Calculated properties

compound; space group; method; result
Ti2Mn; I4/mmm; r²SCAN; "resistivity–mean free path product 14.0 10⁻¹⁶ Ω m²; resistivity × electron MFP, best axis 13.2 10⁻¹⁶ Ω m²; resistivity × electron MFP, worst axis 15.7 10⁻¹⁶ Ω m²; transport spin polarization (negative if minority spins dominate) 50 %"
Mg₅VO₆; C2/m; r²SCAN+U; "Λ_50 (r2SCAN+U phonon BTE, 300 K) 66.0 nm; four-phonon contribution to the total scattering rate of heat-carrying phonons at room temperature (BTE, r2SCAN+U) 6.3 %"
pyrochlore Lu₂Sn₂O₇; -; r²SCAN; mean atomic volume 12 Å³ per atom
LiHfPd; P4/nmm; Ziman's formula (on r²SCAN's electron-phonon coupling, with PBEsol's spin-orbit correction); r2SCAN phonon-limited temperature coefficient of resistivity α at room temperature with any correction for spin-orbit coupling 0.362 % per K